Calculated properties

PBE predicts that PtGeS (Pca21) has a formation enthalpy of -0.59 eV per atom.
DD-RSH-CAM with spin-orbit coupling gives LaBN2 (R-3c) a computed E_g of 3.38 eV.
r2SCAN predicts that Mn2YGeC (Cmcm) has a magnetic moment of 0.00 μB/atom.
PBEsol+DMFT at 600 K, paramagnetic gives layered LiFeO2 (R-3m) a maximum DMFT instantaneous local moment √⟨m_z²⟩ of 4.74 μ_B, a largest persistent on-site moment along one axis in the paramagnetic DMFT solution of 4.7 μ_B and a paramagnetic DFT+DMFT gap of 4.3 eV.